Computed values

Task: estimate the SCAN result for Si_C in Y2CH2 (P-3m1) (1 in 6) (remark: doubtful: it includes the strain energy of another functional's geometry).
Answer: substitution energy E_sub 1.05 eV

Task: estimate the MACE-MPA-0 (machine-learned potential) result for N substituting for O (site 4 of 4) in MgZn3O4 (P3m1) (1 in 16).
Answer: substitution energy E_sub 3.95 eV

Q: What does vdW-DF give for Sb_Mo (site 4 of 4) in Mo2S2SeTe (P3m1) (1 in 12) (remark: doubtful: it includes the strain energy of another functional's geometry)?
A: The substitution energy E_sub is 3.69 eV.

Q: What does PBEsol give for As_C (site 5 of 5) in C5Si (P3m1) (under +0.75% of biaxial strain in the (0001) plane ({111} on the underlying cubic axes), 1 in 45)?
A: The substitution energy E_sub is 3.60 eV.

Q: What does LDA give for In_Si (next to 1 Ge and 3 Si) in ordered Ge0.25Si0.75 (P-6m2) (1 in 24) (remark: doubtful: it includes the strain energy of another functional's geometry)?
A: The substitution energy E_sub is 1.11 eV.

Task: estimate the r2SCAN result for As substituting for Se in rock-salt PbSe (Fm-3m) (1 in 16) (remark: doubtful).
Answer: substitution energy E_sub 1.53 eV

Q: What does rev-vdW-DF2 give for Sb substituting for Te (next to 2 Hf and 1 Ta) in HfTaTe4 (P2/m) (1 in 16)?
A: The substitution energy E_sub is 0.97 eV.

Task: estimate the MACE-MPA-0 (machine-learned potential) result for P_Ge in Ge2As2Te5 (P-3m1) (1 in 8) (remark: doubtful: it includes the strain energy of another functional's geometry).
Answer: substitution energy E_sub 0.94 eV

Q: What does LDA give for O_C in HfZrCN (R3m) (1 in 7) (remark: doubtful: it includes the strain energy of another functional's geometry)?
A: The substitution energy E_sub is -4.10 eV.

Task: estimate the PET-MAD-S 1.6 (machine-learned potential) result for Bi_Te (site 3 of 5) in Ge2InSbTe5 (P3m1) (1 in 20) (remark: doubtful: it includes the strain energy of another functional's geometry).
Answer: substitution energy E_sub 0.92 eV

Q: What does PBE give for Rb_Ba in BaPtP (P213) (1 in 8)?
A: The substitution energy E_sub is 1.57 eV.

Q: What does MACE-MPA-0 (machine-learned potential) give for Ga_Zr in lanthanum zirconium oxide pyrochlore (1 in 8)?
A: The substitution energy E_sub is 5.83 eV.

Q: What does PBEsol give for Pd_Ir (site 1 of 2) in HfTiIr2Si4 (Pm) (1 in 8)?
A: The substitution energy E_sub is -0.07 eV.

Q: What does rSCAN give for Cu_Ni (9-fold site) in YNiAl (P31m) (1 in 9) (remark: doubtful: it includes the strain energy of another functional's geometry)?
A: The substitution energy E_sub is 0.32 eV.

Q: What does LDA give for Si substituting for Ga (site 7 of 8) in Ga8Se5S3 (P3m1) (1 in 24) (remark: doubtful: it includes the strain energy of another functional's geometry)?
A: The substitution energy E_sub is 1.69 eV.

Q: What does PET-OMat-S (machine-learned potential) give for Ge_Si in zirconium disilicide (ZrSi2) (Fddd) (1 in 24)?
A: The substitution energy E_sub is 0.03 eV.

Task: estimate the r2SCAN result for Sb_Se (next to 3 Mo) in WMoSe2Te2 (P3m1) (1 in 8) (remark: doubtful: it includes the strain energy of another functional's geometry).
Answer: substitution energy E_sub 1.99 eV

Q: What does PBEsol give for Tl substituting for Cd in MgCdSn2O6 (R3) (1 in 4)?
A: The substitution energy E_sub is 1.70 eV.

Q: What does r2SCAN give for Se_As in InAlAsSb (R3m) (1 in 7) (remark: doubtful: it includes the strain energy of another functional's geometry)?
A: The substitution energy E_sub is 0.43 eV.

Task: estimate the MACE-MPA-0 (machine-learned potential) result for Pb_In in AuAg9In2 (P4/mmm) (1 in 4).
Answer: substitution energy E_sub 0.55 eV

Q: What does LDA give for Pb_Tl in Pt5TlSi (P4/mmm) (under +2.25% of biaxial strain in the (001) plane (on the ordered crystal's own axes), 1 in 4) (remark: doubtful: it includes the strain energy of another functional's geometry)?
A: The substitution energy E_sub is -0.36 eV.

Q: What does r²SCAN+SOC give for Ti-site vanadium in TiTaC2 (Pmmn) (1 in 8) (remark: doubtful: it includes the strain energy of another functional's geometry)?
A: The substitution energy E_sub is 1.27 eV.

Q: What does r²SCAN+D3(BJ) give for Cd_In (6-fold site) in In2GaSeS3 (P3m1) (1 in 8)?
A: The substitution energy E_sub is -0.92 eV.

Task: estimate the SevenNet-l3i5 (machine-learned potential) result for Sn substituting for In in tetragonal TlInSe2 (I4/mcm) (1 in 8).
Answer: substitution energy E_sub 0.53 eV